{"compound": "Hf1 O4 Zr1", "space_group": "Pc, No. 7", "system": "pair made of an Y-for-Zr substitution and a F-for-O substitution, polar orthorhombic phase, Hf and Zr in alternate (001) planes, charge -1, spin 1/2, on the O site with 1 Hf and 2 Zr at a mean 2.11 Å, about C1 symmetry, nucleus: Zr with 7 O at 2.07 to 2.22 Å, 3.33 Å from the atom with the most spin", "method": "PBEsol on HSE06 geometries", "remark": "hardly checked against measurements for such a metal; this charge is never the stable one; the orbital term is left out, and may be large; the isotropic part lacks core polarization", "⁹¹Zr anisotropic hyperfine coupling constant b (A∥ = a + 2b) [MHz]": -4.47}
{"compound": "monoclinic ZrO2", "system": "Y-for-Zr substitution, charge 0, spin 1/2, about C1 symmetry, nucleus: Zr with 7 O at 2.05 to 2.25 Å, 2.17 Å from the atom with the most spin", "method": "PBEsol on HSE06 geometries", "remark": "a lower, rearranged state exists; the isotropic part lacks core polarization", "⁹¹Zr anisotropic hyperfine coupling constant b (A∥ = a + 2b) [MHz]": 0.31}